First-principles data

[r²SCAN] orthorhombic Mg5Sn2Ge2 [Cmce]: germanium 4p occupation number per atom = 4.0, centre of gravity of the occupied Ge 4p states with respect to the Fermi energy = -3.14 eV